Simulation summary

the reaction CCH2CH2CCCHCHC* → CCHCH2CCCHCHC* + H* on Ru(0001) was studied in RPBE//rev-vdW-DF2 (remark: not checked against measurements), where its reaction energy with each species adsorbed separately equals 0.02 eV.